Calculated properties

Task: estimate the r2SCAN result for TaNbGe (space group Fmmm, orthorhombic) (uniaxial strain ε = +2% along [001]).
Answer: min. optical phonon freq. at Γ (imag. as negative) 78.40 cm⁻¹